First-principles data

[GGA-PBEsol] CsCl-type TiOs: resistivity at 300 K of a square wire 8 nm wide, with spin-orbit coupling = 29.9 μΩ cm
[r2SCAN, from the optical spectrum] Ti₅Al₂C₃ MAX phase: plasma energy of the free electrons = 3.48 eV